Simulation summary

Q: What does r2SCAN give for Sc2RhIr (P4/mmm, #123)?
A: The Sc 3d electron count per atom (filled states) is 1.8, the E_F-referenced center of mass of the occupied Sc 3d partial DOS is -2.91 eV, the Rh 4d electron count per atom (filled states) is 8.4, the E_F-referenced center of mass of the occupied Rh 4d partial DOS is -2.95 eV, the Ir 5d electron count per atom (filled states) is 8.1 and the E_F-referenced center of mass of the occupied Ir 5d partial DOS is -3.16 eV.

Task: estimate the r2SCAN result for LaGaGe2O7 (P2_1/c, #14).
Answer: La 5d electron count per atom (filled states) 1.1, VBM-referenced center of mass of the occupied La 5d partial DOS -2.60 eV, La 4f electron count per atom (filled states) 0.2, VBM-referenced center of mass of the occupied La 4f partial DOS -1.77 eV, Ga 4s electron count per atom (filled states) 0.5 and VBM-referenced center of mass of the occupied Ga 4s partial DOS -5.98 eV

Task: estimate the r2SCAN result for Ag2ZnIn2S5 (Cm).
Answer: In 5p electron count per atom (filled states) 1.5, S 3p electron count per atom (filled states) 4.9 and VBM-referenced center of mass of the occupied S 3p partial DOS -3.33 eV

Q: What does r2SCAN give for Sc4GePSe2 (P2/m, #10)?
A: The Sc 3d electron count per atom (filled states) is 1.8, the E_F-referenced center of mass of the occupied Sc 3d partial DOS is -3.03 eV, the Ge 4s electron count per atom (filled states) is 1.4, the E_F-referenced center of mass of the occupied Ge 4s partial DOS is -8.71 eV, the Ge 4p electron count per atom (filled states) is 3.4 and the E_F-referenced center of mass of the occupied Ge 4p partial DOS is -2.14 eV.